DFT results

Compound	Symmetry	Case	Method	Result
trigonal Br6MgSn	P312, no. 149	-	hybrid DFT (HSE06)	volume 28.5 Å³/atom
orthorhombic Cu3NiRu5	Imm2, no. 44	ε_biax = -0.5% in the (001) plane	DFT (PBEsol)	density of states within about 0.2 eV of the Fermi level 0.937 states/eV per atom; energy relative to the unstrained cell 0.886 meV/atom; mean in-plane stress, positive in tension -2.342 GPa
Ag3POSe3	Cm	-	hybrid DFT (HSE06)	calculated band gap 1.05 eV
orthorhombic BiSc2Se3Y2	Cmmm, no. 65	-	hybrid DFT (HSE06)	calculated band gap 0.00 eV